Computed values

Crystal, Method, Hirshfeld atomic charge q(Cr) in the product [e], Hirshfeld atomic charge q(N) in the product [e]
addition CrO2Cl2(g) + NH3(g) → Cr(NH2O)(OH)Cl2(g), ωB97X-D3(BJ), 0.60, -0.09